Calculated properties

| crystal | space group | case | functional | remark | result |
|---|---|---|---|---|---|
| SrPdAgSi2(1 0 0) | I-4m2, #119 | 6.5 Å film | r2SCAN+rVV10 | - | density of states within about 0.2 eV of the Fermi level 0.587 states/eV per atom |
| AlB3As4(11-20) | R3m, #160 | 5.2 Å film | r2SCAN+SOC | - | density of states within about 0.2 eV of the Fermi level 0.327 states/eV per atom |
| CaIn2Ir4Sn4(0 0 1) | I-42m, #121 | 4.8 Å film | r2SCAN+SOC | - | density of states within about 0.2 eV of the Fermi level 0.758 states/eV per atom |
| Ga | - | (010) film, about 12 Å thick, with In for the outermost Ga | optPBE-vdW | doubtful | density of states within about 0.2 eV of the Fermi level 0.406 states/eV per atom |
| Ni6Zn2Ge | - | (10-10) film, about 12 Å thick (on the ordered crystal's own axes) | hybrid DFT (HSE06) | - | density of states within about 0.2 eV of the Fermi level 0.484 states/eV per atom |
| LaAuCu2 | - | slab model of the (11-20) surface, about 9 Å thick (on the ordered crystal's own axes), with Ag for the outermost Au | DFT (PBEsol) | - | density of states within about 0.2 eV of the Fermi level 0.617 states/eV per atom |
| SrMg2Rh(0 0 1) | Cmcm, #63 | 8.0 Å film | hybrid DFT (HSE06) | - | density of states within about 0.2 eV of the Fermi level 0.436 states/eV per atom |
| ordered CdSe0.5Te0.5 | P4/nmm, #129 | - | r2SCAN+D4 | - | density of states within about 0.2 eV of the Fermi level 0.219 states/eV per atom |
| CuAl2Se4 | I-42m | (101) surface, 19.1 Å film | DFT (r2SCAN) | - | density of states within about 0.2 eV of the Fermi level 0.675 states/eV per atom |
| Co8Al | I4/mmm, #139 | - | hybrid DFT (HSE06) | - | density of states within about 0.2 eV of the Fermi level 0.374 states/eV per atom; spin polarisation near the Fermi level -40.60 %; largest spin moment on one atom 1.877 μB |
| Hf2ZrN2 | R3m | (11-20) surface, 8.0 Å film | HSE12s | - | density of states within about 0.2 eV of the Fermi level 0.470 states/eV per atom |
| RhAu3Cu4 | C2/m, #12 | - | N12 | - | density of states within about 0.2 eV of the Fermi level 0.338 states/eV per atom |
| ZrIr2(0 0 1) | I4_1/amd, #141 | 18.5 Å film | DFT (r2SCAN) | - | density of states within about 0.2 eV of the Fermi level 0.700 states/eV per atom |
| CoPtNi2(1 0 0) | I4/mmm, #139 | 9.0 Å film | optB86b-vdW | - | density of states within about 0.2 eV of the Fermi level 1.395 states/eV per atom; spin polarisation near the Fermi level -72.98 %; largest spin moment on one atom 1.923 μB |
| TiNb(1 1 0) | I4/mmm, #139 | 11.4 Å film | DFT (r2SCAN) | - | density of states within about 0.2 eV of the Fermi level 1.426 states/eV per atom |
| ZrCu2Si2(1 0 0) | I4/mmm, #139 | 11.2 Å film | MVS | - | density of states within about 0.2 eV of the Fermi level 0.416 states/eV per atom |
| RuPt(1 1 0) | P4/nmm, #129 | 5.7 Å film | BEEF-vdW | doubtful | density of states within about 0.2 eV of the Fermi level 1.117 states/eV per atom |
| Hf5Te4(1 1 0) | I4/m, #87 | 7.5 Å film | rev-vdW-DF2 | - | density of states within about 0.2 eV of the Fermi level 0.400 states/eV per atom |
| Hf5Zr2N2 | C2/m | (010) surface, 6.6 Å film | hybrid DFT (HSE06) | - | density of states within about 0.2 eV of the Fermi level 0.636 states/eV per atom |
| In2CoNiSb2 | - | slab model of the (11-20) surface, about 9 Å thick ({110} on the underlying cubic axes), with Cu for the outermost Co | hybrid DFT (HSE06) | - | density of states within about 0.2 eV of the Fermi level 0.267 states/eV per atom |
| La6Co2N(0 1 0) | C2/m, #12 | 5.7 Å film | WC | - | density of states within about 0.2 eV of the Fermi level 1.063 states/eV per atom |
| SrPdIn4(1 0 0) | P2_1/m, #11 | 8.8 Å film | OFR2 | - | density of states within about 0.2 eV of the Fermi level 0.580 states/eV per atom |
| Ti3Ir2NiInAl2(0 1 0) | Amm2, #38 | 6.2 Å film | DFT (r2SCAN) | - | density of states within about 0.2 eV of the Fermi level 1.028 states/eV per atom |
| Ca2Au2Zn(1 0 0) | P4/mbm, #127 | 3.7 Å film | MS0 | doubtful | density of states within about 0.2 eV of the Fermi level 0.499 states/eV per atom |
| TaNiSi | P-62m | (10-10) surface, 15.9 Å film | HISS | - | density of states within about 0.2 eV of the Fermi level 0.378 states/eV per atom |
| ZrCrB | P4/nmm, #129 | - | DFT (r2SCAN) | - | density of states within about 0.2 eV of the Fermi level 0.612 states/eV per atom |
| Ta2Te2Se | C2/m, #12 | - | HSE06+D3(BJ) | - | density of states within about 0.2 eV of the Fermi level 0.256 states/eV per atom |
| RuNi2Al3 | P4/mmm, #123 | - | DFT (r2SCAN) | - | density of states within about 0.2 eV of the Fermi level 0.333 states/eV per atom |
| MgPd3Au3(10-10) | P6_3/m, #176 | 12.8 Å film | vdW-DF3-opt2 | - | density of states within about 0.2 eV of the Fermi level 0.314 states/eV per atom |
| ordered YCuGe0.5Sn0.5(11-20) | P3m1, #156 | 6.5 Å film | DFT (r2SCAN) | - | density of states within about 0.2 eV of the Fermi level 0.535 states/eV per atom |
| AuZn4Ga(1 1 0) | P4/mmm, #123 | 9.7 Å film | mTASK | doubtful | density of states within about 0.2 eV of the Fermi level 0.240 states/eV per atom |
| Ba2MgAu(1 1 0) | P4/mmm, #123 | 5.7 Å film | DFT (PBEsol) | - | density of states within about 0.2 eV of the Fermi level 1.022 states/eV per atom |